First-principles data

crystal	symmetry	system	method	remark	separation of the lithium–oxygen neighbours most extended by the load at 18% applied compressive strain [angstrom]	separation of the lithium–oxygen neighbours most extended by the load at 20% applied compressive strain [angstrom]	separation of the lithium–oxygen neighbours most extended by the load at 21% applied compressive strain [angstrom]	separation of the lithium–oxygen neighbours most extended by the load at 21.5% applied compressive strain [angstrom]
TaLiO3	R3c, #161	LiNbO3-type crystal, [10-10] compressive loading, cell otherwise free to relax	DFT (r2SCAN)	past the first instability in r2SCAN	2.121	2.189	2.264	2.274